formula; symmetry; method; result
Ba2Sn3Bi4; P-1; r²SCAN+rVV10; "reflectivity (450 nm) 51 %; reflectivity (550 nm) 50 %; reflectivity (633 nm) 51 %; reflectivity (650 nm) 51 %"
CaIrAl6; P4/mmm; r2SCAN; "L* 75; a* (CIELAB colour) -3; b* -2; C*_ab 4"
PbInBrF2; P21/m; r²SCAN+rVV10; "shortest In–F distance 2.47 Å; shortest Pb–F distance 2.47 Å; shortest Pb–Br distance 3.09 Å"
BaPt3Si; P4mm; r2SCAN; "electric field gradient V_zz at Ba -4.24 ×10²¹ V/m²; EFG asymmetry parameter η at the Ba site 0.00; size of the Ba NMR quadrupolar coupling C_Q 24.2 MHz; highest Ba NQR frequency 12.1 MHz; electric field gradient V_zz at Si -2.03 ×10²¹ V/m²; EFG asymmetry parameter η at the Si site 0.00"